KAuC2 (No. 123), (110) face, 6.0 Å thick layer by HSE12 (remark: doubtful: it includes the strain energy of another functional's geometry) -> surface energy 0.14 J/m2
Pd6Cu2Ge (P-62m), (10-10) surface, 6.3 Å film by GGA-PBEsol -> surface energy 1.68 J/m2
rock salt CeO, (001) face, 12.3 Å thick layer by r2SCAN meta-GGA -> surface energy 1.21 J/m2
Zr3SiO (Cmcm), (100) surface, 5.2 Å film by HSE12s (remark: doubtful: it includes the strain energy of another functional's geometry) -> surface energy 2.04 J/m2
Mg2YPd (No. 63), (001) face, 8.2 Å thick layer by r2SCAN meta-GGA -> surface energy 1.03 J/m2
Zr2RhAu6 (No. 12), (010) face, 3.8 Å thick layer by HSE06 hybrid DFT (remark: doubtful: it includes the strain energy of another functional's geometry) -> surface energy 1.40 J/m2
YCo2BGe (I4mm), (100) surface, 3.7 Å film by HSE06 hybrid DFT (remark: doubtful: it includes the strain energy of another functional's geometry) -> surface energy 2.24 J/m2
Nb3PdS6 (No. 148), (11-20) face, 5.8 Å thick layer by GGA-PBEsol -> surface energy 0.61 J/m2